First-principles data

ZrTiSi4 in F222, at 2.5 GPa by vdW-DF2 -> density of states within about 0.2 eV of the Fermi level 0.385 states/eV per atom
β-K2SO4-type barium orthosilicate, +1.5% biaxial strain parallel to (010), zero out-of-plane strain by PBEsol (remark: doubtful) -> hole mass (harmonic mean over directions) 2.862 m_e
LuGaAl2O6 in R3 by PBE (remark: doubtful) -> hole mass (harmonic mean over directions) 3.247 m_e
Fe2Mn in I4/mmm, -4.5% uniaxial strain along [110] by LAK -> density of states within about 0.2 eV of the Fermi level 0.752 states/eV per atom, mean Fermi velocity 4.107 10⁵ m/s, spin polarisation near the Fermi level -63.37 %, largest spin moment on one atom 3.732 μB
boron nitride in P6_3/mmc, +1% (0001) biaxial strain by vdW-DF-cx -> lowest optical phonon at the zone centre (negative if imaginary) 43.57 cm⁻¹
CaRuN2 in R3m, in the unit cell of PbRuN2 by rev-vdW-DF2 -> density of states within about 0.2 eV of the Fermi level 0.360 states/eV per atom, mean Fermi velocity 2.455 10⁵ m/s
RuOS in Pmn21 by PBEsol -> shear modulus (Hill average) 111.0 GPa, Young's modulus (Hill average) 284.8 GPa, Poisson's ratio (Hill average) 0.283, longitudinal speed of sound in a polycrystal 7.286 km/s, transverse speed of sound in a polycrystal 4.006 km/s
ordered Hf0.25Ti0.75O2 in P-4m2 by GW (G0W0 from PBE) -> calculated band gap 3.71 eV
MnPd in R-3m by r2SCAN (remark: not the ground state) -> magnetic moment 2.22 μB/atom
ordered CoGe0.25Si0.75 in R3, pressurized to 6 GPa by r2SCAN -> volume 10.6 Å³/atom
mercury thiogallate in P1 by PBEsol -> density 5.069 g/cm³, lattice constant a 6.581 Å, lattice constant b 6.589 Å, lattice constant c 7.551 Å [expt.: HgGa2S4 (chalcopyrite type, I-4): density 4.95 g/cm³]
SnSi4 in Imma by PBE -> volume 23.1 Å³/atom